compound; symmetry; system; functional; energy of substitution [eV]
ZrPdSi; Pnma, #62; Ta atom occupying a Zr lattice site, substituted fraction x = 1/8; r²SCAN-L; 1.31